{"formula": "intermetallic PdPt2Sn4", "sg": "Cm, No. 8", "xc": "DFT (r2SCAN)", "mean interatomic distance between palladium and its 8 nearest neighbouring atoms [Å]": 2.812, "mean interatomic distance between platinum and its 8 nearest neighbouring atoms [Å]": 2.800}
{"formula": "intermetallic Ti6W3NiPd2", "sg": "Immm, No. 71", "xc": "DFT (r2SCAN)", "mean interatomic distance between palladium and its 8 nearest neighbouring atoms [Å]": 2.716}